PbNb2O6 (space group P-31m) by G0W0@r2SCAN -> hole Fermi-surface complexity factor from one-shot GW 1.0, G₀W₀ quasiparticle hole mass in the direction of smallest mass 0.56 mₑ, G₀W₀ quasiparticle hole mass in the direction of largest mass 0.65 mₑ, assured hole complexity factor (G0W0) 1.0, assured valence-band density of states effective mass in the G0W0 approximation 0.60 mₑ
SiC (space group Pbca) by G0W0@r2SCAN -> hole Fermi-surface complexity factor from one-shot GW 1.1, G₀W₀ quasiparticle hole mass in the direction of smallest mass 0.47 mₑ, G₀W₀ quasiparticle hole mass in the direction of largest mass 1.44 mₑ, assured hole complexity factor (G0W0) 1.1, assured valence-band density of states effective mass in the G0W0 approximation 0.90 mₑ
ZnGaSbTe (space group R3m) by G0W0@r2SCAN -> hole Fermi-surface complexity factor from one-shot GW 1.1, G₀W₀ quasiparticle hole mass in the direction of smallest mass 0.21 mₑ, G₀W₀ quasiparticle hole mass in the direction of largest mass 0.72 mₑ, assured hole complexity factor (G0W0) 1.1, assured valence-band density of states effective mass in the G0W0 approximation 0.30 mₑ
Ra₂HfO₄ (space group Pnma) by G0W0@r2SCAN -> hole Fermi-surface complexity factor from one-shot GW 1.3, G₀W₀ quasiparticle hole mass in the direction of smallest mass 4.72 mₑ, G₀W₀ quasiparticle hole mass in the direction of largest mass 37.63 mₑ, assured hole complexity factor (G0W0) 1.3, assured valence-band density of states effective mass in the G0W0 approximation 7.70 mₑ
HfZrO₄ (space group P4̄m2) by G0W0@r2SCAN -> hole Fermi-surface complexity factor from one-shot GW 9.4, G₀W₀ quasiparticle hole mass in the direction of smallest mass 1.08 mₑ, G₀W₀ quasiparticle hole mass in the direction of largest mass 2.81 mₑ, assured hole complexity factor (G0W0) 2.4, assured valence-band density of states effective mass in the G0W0 approximation 2.66 mₑ
BiScO3 (space group R3c) by G0W0@r2SCAN -> hole Fermi-surface complexity factor from one-shot GW 5.2, G₀W₀ quasiparticle hole mass in the direction of smallest mass 2.84 mₑ, G₀W₀ quasiparticle hole mass in the direction of largest mass 3.42 mₑ, assured hole complexity factor (G0W0) 3.2, assured valence-band density of states effective mass in the G0W0 approximation 6.91 mₑ
alpha-ZnAl₂S₄ by G0W0@r2SCAN -> hole Fermi-surface complexity factor from one-shot GW 20.8, G₀W₀ quasiparticle hole mass in the direction of smallest mass 0.75 mₑ, G₀W₀ quasiparticle hole mass in the direction of largest mass 0.75 mₑ, assured hole complexity factor (G0W0) 12.7, assured valence-band density of states effective mass in the G0W0 approximation 4.44 mₑ
wurtzite GaSb by G0W0@r2SCAN -> hole Fermi-surface complexity factor from one-shot GW 0.9, G₀W₀ quasiparticle hole mass in the direction of smallest mass 0.16 mₑ, G₀W₀ quasiparticle hole mass in the direction of largest mass 0.70 mₑ, assured hole complexity factor (G0W0) 0.9, assured valence-band density of states effective mass in the G0W0 approximation 0.21 mₑ